Ru₃Co₃Ge₂Si₄ (Amm2, no. 38), neutral ruthenium-site vacancy (V(Ru)) (next to 2 Co, 4 Ge, 4 Ru and 4 Si), 36-atom cell
functional: r²SCAN
average outward movement of the atoms coordinating the defect site: -0.048 Å
largest atomic shift in the host crystal: 0.177 Å